Computed values

DD-PBE0 on HSE06 geometries run on wurtzite gallium(III) nitride, F_i–Mn_Ga, charge 0, spin 3/2, about Cs symmetry, nucleus: Ga with 4 N at 1.95 to 2.05 Å and 1 F at 2.04 Å, 3.15 Å from the atom with the most spin, mean of 2 alike finished: ⁶⁹Ga nuclear quadrupole coupling eQV_zz/h = 13.4 MHz, integrated spin magnetization in the atom's Voronoi volume = 0.007 electrons
DD-PBE0 on HSE06 geometries run on monoclinic gallium(III) oxide, Os_Ga, charge +2, spin 3/2, on the Ga site with 6 O at a mean 2.00 Å, about Cs symmetry, nucleus: Ga with 4 O at 1.81 to 1.90 Å, 3.41 Å from the atom with the most spin, mean of 2 alike finished: ⁶⁹Ga nuclear quadrupole coupling eQV_zz/h = 27.3 MHz, integrated spin magnetization in the atom's Voronoi volume = 0.007 electrons